| Crystal | Space group | Case | Theory | Result |
|---|---|---|---|---|
| ScZr2Zn6 | - | (10-10) film, about 13 Å thick ({11-20} on the underlying hexagonal axes) | DFT-r2SCAN | workfunction 4.45 eV |
| InBr3 | C2/m, #12 | atomically thin sheet, 3 monolayers | PBEsol+D3 | electron affinity χ 4.50 eV |
| Ti2Al2Hf2C5 | R-3m, #166 | neutral V_{Ti}, cell size N_atoms = 33 | DFT-r2SCAN | density of electronic states g(E) within roughly 0.4 eV on either side of the Fermi level 0.159 states/eV per atom |
| Ti3Ag | P4/nmm, #129 | - | HSE03 | density of electronic states g(E) within roughly 0.2 eV on either side of the Fermi level 0.894 states/eV per atom |